## amorphous indium-gallium oxide (1:1 In:Ga), O atom (bonded to 2 In and 2 Ga; to 2 In and 1 Ga without the defect; 3.67 Å from the defect) at interstitial H (charge -1; as H on metal; nearest metals In at 1.8 Å, In at 2.2 Å, In at 2.5 Å, Ga at 3.0 Å and Ga at 3.2 Å)
LAK on r2SCAN geometries results
remark: such values missed their lab check; a learned potential made the glass; usually not the lowest form at this charge
¹⁷O NMR quadrupolar coupling parameter C_Q: 2.90 MHz

## bare anatase TiO2(101), Si atom (bonded to 3 C and Cl) of intact adsorbed SiMe3Cl, coverage 0.86 per nm²
HSE06 ΔSCF on r2SCAN+rVV10 geometries results
remark: not checked against measurements; at best metastable, as a reacted form is lower
Si 2p3/2 XPS chemical shift vs. Si bonded to 3 C and one Cl in gas-phase TMCS: -0.07 eV

## amorphous In-Ga-Zn oxide (In:Ga:Zn = 3:2:1), O atom (of a hydroxyl; neighbours Ga at 2.04 Å (which has 5 O), In at 2.22 Å (6 O), In at 2.41 Å (6 O); H at 0.972 Å; 0.97 Å from the defect) at interstitial H (charge +1; as a hydroxyl; nearest metals Ga at 2.5 Å, In at 2.6 Å, In at 2.8 Å, In at 3.1 Å and In at 3.3 Å)
HSE06 on r2SCAN geometries results
remark: such values missed their lab check; a learned potential made the glass
¹⁷O NMR quadrupolar coupling parameter C_Q: -6.63 MHz
electric-field-gradient (EFG) asymmetry η: 0.54

## clean monoclinic HfO₂(001) surface, N atom (in C4H13N2Si; bonded to 2 C and Si, and to Hf of the surface) of reacted SiH(NMe2)3 (split into C4H13N2Si (on Hf and O) and C2H6N (on Hf)), coverage 0.95 per nm²
r2SCAN ΔSCF on r2SCAN+rVV10 geometries results
remark: not checked against measurements; the surface is metastable, as it has a lower form; other products may be lower
E_B(N 1s) − E_B(N 1s, N bonded to 2 C and Si in gas-phase SiH(NMe2)3): 0.71 eV
N 1s core-level shift in the initial-state approximation, referenced to N bonded to 2 C and Si in gaseous HSi(NMe2)3: 2.08 eV
ΔBE_FS(N 1s) vs. N bonded to 2 C and Si in gas-phase HSi(NMe2)3: -1.37 eV

## a-InGaZnO (In:Ga:Zn = 1:2:1), O atom (bonded to 2 Ga and 1 Zn; to 2 Ga and 2 Zn without the defect; 2.82 Å from the defect) at an O vacancy (charge +2; the missing O was bonded to 2 Ga and 1 Zn; nearest metals Ga at 2.5 Å, Zn at 2.7 Å, Ga at 2.7 Å, Ga at 2.9 Å and Ga at 3.1 Å)
r²SCAN results
remark: such values missed their lab check; a learned potential made the glass
¹⁷O NMR quadrupolar coupling parameter C_Q: 2.02 MHz
electric-field-gradient (EFG) asymmetry η: 0.55

## cubic ZnS, N incorporated on the S sublattice, net spin 0 μB at charge +1 and 1 μB at charge 0
HISS results
remark: it has rearranged away from the named sites; a lower electronic state was found; the carrier changes its orbital on the way; one vibration describes it poorly; from an extrapolated curve; such barriers missed their lab check, and real ones can be far lower
classical electron capture barrier at charge +1 from the configuration coordinate diagram: 0.00 eV

## dissociation of adsorbed HCOOH into adsorbed COOH and H on PF₃-precovered Mo(110) (3.6 PF₃ per nm²), 1.12 nm² cell
optB88-vdW//rev-vdW-DF2 results
remark: the same calculation in rev-vdW-DF2 missed its lab check on clean surfaces' barriers; any barrier to entering the layer is left out
E_a,app (from the gas-phase reactant): -1.38 eV

## 4H-SiC [P6₃mc], pair made of a C self-interstitial and vanadium incorporated on the Si sublattice, 4H polytype, charge 0, spin 1/2, on the quasi-cubic site of Si, about Cs symmetry, nucleus: V with 5 C at 1.87 to 2.04 Å, part of the defect and with the most spin
HSE results
net unpaired spin inside the atomic Voronoi polyhedron: 0.766 electrons
spin-up minus spin-down s occupation in the atom's PAW sphere: 0.006 electrons
p-orbital spin population in the atom's PAW sphere: 0.002 electrons
integrated d spin density inside the atomic PAW sphere: 0.761 electrons

## bare Rh(111) surface, band of the C-C stretch of CH bonded to two C and Rh (mixed with the bend of CH bonded to two C and Rh; the highest in wavenumber of 3 such; 2 modes per cell) at the reacting site after the step RuCp2 → Ru(C5H5)* + C5H5*, 1.0 nm² cell
rev-vdW-DF2 results
remark: the product may have lower forms
average interatomic distance in the bonds that stretch: 1.464 Å

## gas-phase dissociative ionization e⁻ + Cu(nacnac)(NCMe) → Cu(NCMe) + nacnac⁺ (rearranged) + 2 e⁻, NCMe: acetonitrile, nacnac: N,N'-dimethyl-2,4-pentanediiminato
r2SCAN-D4//ωB97X-D3(BJ) results
remark: not checked against measurements
thermochemical threshold at 0 K: 8.87 eV

## α-quartz SiO₂, Ir incorporated on the Si sublattice, charge -2, spin 1/2, about C1 symmetry, nucleus: Si with 4 O at 1.58 to 1.64 Å, 3.04 Å from the atom with the most spin
DD-PBE0 on HSE06 geometries results
net unpaired spin inside the atomic Voronoi polyhedron: 0.000 electrons

## RuCl₂(CO)₃* → RuCl(CO)₃* + Cl* on Ru(0001) precovered with 23.6 B/nm², 1.02 nm² cell
RPBE//rev-vdW-DF2 results
remark: the surface itself rearranges; the layer has a lower arrangement that the search missed; the saddle has no imaginary mode on a rigid slab; the search may have missed a lower arrangement of the layer; further bonds break past the saddle
reaction barrier measured from the adsorbed reactant: 0.26 eV